- Rb2PbTe2 (space group Ibam), neutral Rb vacancy, 30-atom cell: LDA (remark: doubtful: the moment doesn't fit the electron count, so bands are partly filled on this k-mesh) total spin magnetic moment of the cell 0.690 μB, maximum atom-resolved spin moment 0.126 μB
- chalcopyrite CuInS2 (space group I-42d), Te substituting for In, 1 in 8: PBEsol+D3(BJ) (remark: doubtful) total spin magnetic moment of the cell 0.255 μB, maximum atom-resolved spin moment 0.052 μB
- thortveitite-type scandium pyrogermanate, tungsten replacing scandium, 1/8 substitution: LDA total spin magnetic moment of the cell 3.001 μB, maximum atom-resolved spin moment 2.049 μB
- TiNbMoCo (space group F-43m), nickel replacing cobalt, 1/8 substitution: SOGGA (remark: doubtful) total spin magnetic moment of the cell 0.010 μB, maximum atom-resolved spin moment 0.002 μB
- Cu2MnSiSe4 (space group Pmn21), bismuth replacing silicon, 1/4 substitution: LDA total spin magnetic moment of the cell 19 μB, maximum atom-resolved spin moment 4.300 μB
- La2O3 (space group C2/m), N substituting for O (6-fold site), under -1% of biaxial strain in the (11-20) plane, 1 in 18: PBEsol (remark: doubtful) total spin magnetic moment of the cell 1 μB, maximum atom-resolved spin moment 0.522 μB
- KHgTlTe (space group F-43m), arsenic replacing tellurium, 1/8 substitution: r2SCAN total spin magnetic moment of the cell 1 μB, maximum atom-resolved spin moment 0.266 μB
- La2ZnVO6 (space group R-3), In substituting for Zn, 1 in 4: r2SCAN+D3(BJ)-ATM total spin magnetic moment of the cell 5 μB, maximum atom-resolved spin moment 1.043 μB
- FeCo3Ni8 (space group P-31m), gold replacing nickel (next to 3 Fe and 9 Ni), 1/24 substitution: MS-PBEl (remark: doubtful) total spin magnetic moment of the cell 39.94 μB
- stannite Cu2HgSnSe4 (space group I-42m), Ru substituting for Sn, 1 in 5: PBEsol (remark: doubtful) total spin magnetic moment of the cell 0.221 μB, maximum atom-resolved spin moment 0.060 μB
- MgGa2SnN4 (space group Pm), neutral magnesium on the tin site, periodic cell with 32 atoms: r2SCAN total spin magnetic moment of the cell 1.964 μB, maximum atom-resolved spin moment 0.656 μB
- CaV2O5 (space group Pmmn), indium replacing calcium, 1/4 substitution: SOGGA (remark: doubtful) total spin magnetic moment of the cell 0.012 μB, maximum atom-resolved spin moment 0.883 μB
- TlSe-type In0.5Ga0.5Te, niobium replacing gallium, 1/8 substitution: r2SCAN (remark: doubtful: the moment doesn't fit the electron count, so bands are partly filled on this k-mesh) total spin magnetic moment of the cell 1.877 μB, maximum atom-resolved spin moment 1.393 μB
- Cd3ZnS3Se (space group Amm2), Au substituting for Cd (next to 2 S and 2 Se), 1 in 12: r2SCAN+D4 total spin magnetic moment of the cell 1 μB, maximum atom-resolved spin moment 0.197 μB
- Ca3CoRhO6 (space group R-3c), neutral vacancy on the cobalt sublattice, periodic cell with 44 atoms: r2SCAN+rVV10 total spin magnetic moment of the cell 14.99 μB, maximum atom-resolved spin moment 2.937 μB
- Sc2HfSiO7 (space group Cm), neutral vacancy on the hafnium sublattice, periodic cell with 44 atoms: BLYP total spin magnetic moment of the cell 4 μB, maximum atom-resolved spin moment 0.690 μB
- Bi2S3O12 (space group C2/c), arsenic replacing oxygen (site 1 of 6), 1/24 substitution: PBEsol total spin magnetic moment of the cell 1 μB, maximum atom-resolved spin moment 0.393 μB
- MgVO2 (space group C2/m), neutral lithium interstitial defect, periodic cell with 32 atoms: PBEsol (remark: doubtful: the cell isn't fully relaxed) total spin magnetic moment of the cell 0.053 μB, maximum atom-resolved spin moment 1.469 μB
- Ba3In2WO9 (space group P-3m1), neutral vacancy on the barium sublattice (site 1 of 2), periodic cell with 45 atoms: r2SCAN total spin magnetic moment of the cell 2 μB, maximum atom-resolved spin moment 0.299 μB
- ordered In0.2Al0.8P0.8Sb0.2 (space group R3m), neutral vacancy on the phosphorus sublattice (site 1 of 4), periodic cell with 40 atoms: r2SCAN (remark: doubtful) total spin magnetic moment of the cell 0.333 μB, maximum atom-resolved spin moment 0.028 μB
- MgFeAlO4 (space group Imma), N substituting for O (next to 2 Al, 1 Fe and 1 Mg), 1 in 16: TASK total spin magnetic moment of the cell 1 μB, maximum atom-resolved spin moment 4.181 μB
- Li2MgTiO4 (space group I-4m2), neutral vacancy on the oxygen sublattice (6-fold site), periodic cell with 40 atoms: r2SCAN+D3(BJ) total spin magnetic moment of the cell 2 μB, maximum atom-resolved spin moment 0.213 μB
- Sr2Fe2OS2F2 (space group I4/mmm), neutral O interstitial, 36-atom cell: HSE06 (remark: doubtful) total spin magnetic moment of the cell 32 μB
- pyrochlore calcium pyrotantalate, iron replacing calcium, 1/8 substitution: r2SCAN total spin magnetic moment of the cell 4 μB, maximum atom-resolved spin moment 3.573 μB